crystal & symmetry & case & theory & remark & result \\
\hline
Sc2InGaN4 & R3m & neutral In-on-Ga antisite, 32-atom cell & HSE06 hybrid DFT & - & computed maximum bandgap in the neighbourhood of the Fermi energy 2.062 eV; computed E_gap (HOMO-LUMO) 2.062 eV \\
YbAu3 & Pmmn, orthorhombic & - & r2SCAN-L & doubtful: it includes the strain energy of another functional's geometry & E_form -0.74 eV/atom \\
Co3Ni & Pmmn & - & DFT (PBEsol) & - & volume per atom 10.4 Å3/atom \\
Cs4HBr3 & Cmmm & Te substituting for Br (site 1 of 2), 8.33% Te & HSE06 hybrid DFT & - & lattice constant a 10.30 Å; lattice parameter b 14.43 Å; cell length c 5.048 Å; ⟨dNN⟩ (dopant site, 6-fold coordination) 3.878 Å; relative change in mean atomic volume 1.010 % \\